- WSe$_{2}$ (2H polytype, P63/mmc) containing 6.7×10²⁰ Fe atoms per cm³ on 4.17% of its W lattice sites, bulk layered crystal, periodic array of neutral dopants, at the undoped r2SCAN+rVV10 lattice, site symmetry -6m2, no spin-orbit coupling: r²SCAN on r²SCAN+rVV10 geometries (remark: not checked against measurements; another form is close in energy, and other methods may prefer it; the valence band edge is ill-defined) mean energy of the second-lowest minority-spin Fe d level in the conduction band (above the valence band edge) 2.00 eV, bottom of the second-lowest minority-spin Fe d level in the conduction band (above the valence band edge) 1.90 eV, top of the second-lowest minority-spin Fe d level in the conduction band (above the valence band edge) 2.06 eV, filling of the second-lowest minority-spin Fe d level in the conduction band 0.0 %, share on Fe of the second-lowest minority-spin Fe d level in the conduction band 57 %